diffusion of the Co vacancy along the coincidence interface of B20 CoSi(001) with Ta-terminated WC-type TaN(0001) (matched at 8:21 surface cells, rotated by 0°, TaN strained by -0.5% and -1.5%) was studied in PBEsol (remark: the same calculation in r2SCAN missed its lab check; an idealized interface; not relaxed in its magnetic state; the interface was relaxed in a higher electronic state), where its E_seg relative to the same defect in bulk CoSi (negative = bound) equals -0.45 eV.
Within r2SCAN, diffusion of the Si self-interstitial along the coincidence interface of B20 CoSi(001) with Ti-terminated TiN(111) (matched at 6:15 surface cells, rotated by 0°, TiN strained by 1.5% and -2.4%) (remark: this method missed its lab check; an idealized interface; the host has moments that may be an artifact; not relaxed in its magnetic state; the defect's lowest form includes an antisite, and might come apart; the interface was relaxed in a higher electronic state) is found to have an E_seg relative to the same defect in bulk CoSi (negative = bound) of -4.61 eV.